First-principles data

| crystal | case | theory | remark | result |
|---|---|---|---|---|
| a-In-Ga-O (cation ratio In:Ga = 3:1) | In atom (neighbours O at 2.05, 2.13, 2.21 and 2.33 Å; H at 1.79 Å; nearest metal In at 3.14 Å; 1.79 Å from the defect) at interstitial H (charge -1; as H on metal; nearest metals In at 1.8 Å, Ga at 2.1 Å, In at 2.7 Å, In at 2.9 Å and In at 3.3 Å) | HSE06 ΔSCF on r²SCAN geometries | not checked against measurements; a learned potential made the glass; usually not the lowest form at this charge; without the cell's charged background, about 0.2 eV higher per unit of positive charge | core-level In 3d binding-energy shift (relative to its element's mean in the defect-free film) -0.23 eV |
| a-In-Ga-O (cation ratio In:Ga = 1:5) | In atom (with a share of the trapped electrons; neighbours O at 2.12, 2.17, 2.29 and 2.48 Å; nearest metal Ga at 2.58 Å; 2.09 Å from the defect) at an O vacancy holding one H (charge -1; as H on metal; the missing O was bonded to 1 In and 2 Ga; nearest metals Ga at 1.8 Å, In at 2.1 Å, Ga at 2.1 Å, Ga at 3.4 Å and Ga at 3.6 Å) | r²SCAN ΔSCF | not checked against measurements; a learned potential made the glass; metals trap two of the electrons, and in HSE06 such forms are almost never as stable as charge +1; without the cell's charged background, about 0.2 eV higher per unit of positive charge | core-level In 3d binding-energy shift (relative to its element's mean in the defect-free film) -0.94 eV |
| non-crystalline HfO2 layer over a non-crystalline In2O3 underlayer | In atom (bonded to 5 O at 2.08 to 2.21 Å and 1 N at 2.27 Å; bonded to the added N; 3.4 Å into the amorphous In2O3 from the interface) at an O vacancy with added N (charge +5; 1.6 Å into the amorphous In2O3 from the interface) in a stack | HSE06 ΔSCF | atoms' shifts narrowly missed their lab check; one small model of the interface; includes a wider rearrangement of the stack; atoms move off their sites | core-level In 3d binding-energy shift (relative to the mean line inside the amorphous In2O3 without the defect) 0.37 eV |
| amorphous In-Ga-Zn oxide (In:Ga:Zn = 4:2:3) | In atom (with a share of the trapped electrons; neighbours O at 2.09, 2.10 and 2.15 Å; nearest metal In at 2.88 Å; 1.86 Å from the defect) at an O vacancy with one H 2.8 Å away (charge -1; as H on metal; the missing O was bonded to 3 In; the metals nearest to the vacant site are In at 1.9 Å, In at 2.0 Å, In at 2.5 Å, In at 3.1 Å and In at 3.2 Å) | HSE06 ΔSCF on r²SCAN geometries | not checked against measurements; a learned potential made the glass; metals trap two of the electrons, and in HSE06 such forms are almost never as stable as charge +1; without the cell's charged background, about 0.2 eV higher per unit of positive charge | core-level In 3d binding-energy shift (relative to its element's mean in the defect-free film) -0.33 eV |
| am-In2O3 | In atom (with a share of the trapped electrons; neighbours O at 2.09, 2.13, 2.27 and 2.29 Å; nearest metal In at 2.82 Å; 2.5 Å from the defect) at interstitial H (charge -1; as a hydroxyl; nearest metals In at 2.5 Å, In at 2.6 Å, In at 2.8 Å, In at 2.9 Å and In at 3.3 Å) | HSE06 ΔSCF on r²SCAN geometries | not checked against measurements; a learned potential made the glass; it may ionize in a larger cell; metals trap two of the electrons, and in HSE06 such forms are almost never as stable as charge +1; without the cell's charged background, about 0.2 eV higher per unit of positive charge | core-level In 3d binding-energy shift (relative to its element's mean in the defect-free film) -0.27 eV |
| amorphous In-Ga-Zn oxide (In:Ga:Zn = 10:1:1) | nearest metal to an H on metal at an O vacancy holding one H (charge -1; with two electrons trapped on metals) | r²SCAN ΔSCF | not checked against measurements; a learned potential made the glass; without the cell's charged background, about 0.2 eV higher per unit of positive charge; most sites may ionize in a larger cell; some sites aren't minima in HSE06; some sites include a lasting rearrangement of the glass; most sites are probably less stable than at charge +1 | core-level In 3d binding-energy shift (relative to its element's mean in the defect-free film, mean over 17 sites where that is In) 0.02 eV; core-level In 3d binding-energy shift (relative to its element's mean in the defect-free film, lowest of 17 sites where that is In) -0.38 eV; core-level In 3d binding-energy shift (relative to its element's mean in the defect-free film, highest of 17 sites where that is In) 0.41 eV; core-level In 3d binding-energy shift (relative to its element's mean in the defect-free film, mean over the 11 sites where it's bonded to 4 O and 1 H) 0.09 eV; core-level In 3d binding-energy shift (relative to its element's mean in the defect-free film, mean over the 6 sites where it's bonded to 5 O and 1 H) -0.09 eV |
| amorphous In-Ga oxide (In:Ga = 1:2) | In atom (neighbours O at 2.02, 2.07, 2.28, 2.28, 2.32 and 2.56 Å; nearest metal In at 3.07 Å; 3.96 Å from the defect) at an O vacancy (charge +2; the missing O was bonded to 1 In and 3 Ga; nearest metals Ga at 1.8 Å, Ga at 2.3 Å, In at 2.8 Å, Ga at 3.2 Å and Ga at 3.5 Å) | r²SCAN ΔSCF | not checked against measurements; a learned potential made the glass; without the cell's charged background, about 0.2 eV higher per unit of positive charge | core-level In 3d binding-energy shift (relative to its element's mean in the defect-free film) 0.28 eV |
| InP | defect pair of the indium vacancy and a selenium-for-phosphorus substitution, charge -2, atom: In with 3 P at 2.55 to 2.56 Å and 1 Se at 2.65 Å, 2.6 Å from the defect | r²SCAN ΔSCF | such values missed their lab check, which had only other elements; one k-point can split like atoms by about 0.3 eV | core-level In 3d binding-energy shift (relative to the perfect crystal) -0.23 eV; initial-state part of the In 3d shift (relative to the perfect crystal) -0.26 eV; final-state (screening) part of the In 3d shift (relative to the perfect crystal) 0.03 eV |
| a-In-Zn-O (cation ratio In:Zn = 1:2) | In atom (neighbours O at 2.08, 2.10, 2.11 and 2.16 Å; H at 1.83 Å; nearest metal Zn at 2.85 Å; 1.83 Å from the defect) at interstitial H (charge -1; as H on metal; nearest metals In at 1.8 Å, Zn at 1.9 Å, Zn at 2.1 Å, In at 2.9 Å and In at 2.9 Å) | HSE06 ΔSCF on r²SCAN geometries | not checked against measurements; a learned potential made the glass; usually not the lowest form at this charge; without the cell's charged background, about 0.2 eV higher per unit of positive charge | core-level In 3d binding-energy shift (relative to its element's mean in the defect-free film) -0.32 eV |
| a-In-Ga-O (cation ratio In:Ga = 1:1) | In atom (neighbours O at 2.08, 2.10, 2.12, 2.16 and 2.17 Å; nearest metal Ga at 3.26 Å; 1.92 Å from the defect) at an O vacancy (charge +2; the missing O was bonded to 1 In and 2 Ga; nearest metals Ga at 1.8 Å, In at 1.9 Å, Ga at 2.9 Å, Ga at 3.2 Å and In at 3.7 Å) | LAK ΔSCF on r²SCAN geometries | not checked against measurements; a learned potential made the glass; without the cell's charged background, about 0.2 eV higher per unit of positive charge | core-level In 3d binding-energy shift (relative to its element's mean in the defect-free film) 0.07 eV |
| low-density amorphous InGaZnO4 (5.24 g/cm³) | In atom (with a share of the trapped electrons; neighbours O at 2.06, 2.14 and 2.17 Å; nearest metal In at 2.84 Å; 1.57 Å from the defect) at an O vacancy with one H 4.2 Å away (charge -1; as H on metal; the missing O was bonded to 2 In and 1 Zn; the metals nearest to the vacant site are In at 1.6 Å, In at 1.8 Å, Zn at 2.2 Å, Zn at 2.6 Å and In at 3.4 Å) | HSE06 ΔSCF on r²SCAN geometries | not checked against measurements; a learned potential made the glass; metals trap two of the electrons, and in HSE06 such forms are almost never as stable as charge +1; without the cell's charged background, about 0.2 eV higher per unit of positive charge | core-level In 3d binding-energy shift (relative to its element's mean in the defect-free film) -0.50 eV |
| a-In-Zn-O (cation ratio In:Zn = 2:1) | In atom (neighbours O at 2.13, 2.16, 2.18, 2.21 and 2.61 Å; H at 1.81 Å; nearest metal In at 3.24 Å; 1.81 Å from the defect) at interstitial H (charge -1; as H on metal; nearest metals In at 1.8 Å, In at 1.9 Å, In at 3.0 Å, In at 3.4 Å and Zn at 3.7 Å) | HSE06 ΔSCF on r²SCAN geometries | not checked against measurements; a learned potential made the glass; usually not the lowest form at this charge; includes a lasting rearrangement of the glass; without the cell's charged background, about 0.2 eV higher per unit of positive charge | core-level In 3d binding-energy shift (relative to its element's mean in the defect-free film) 0.10 eV |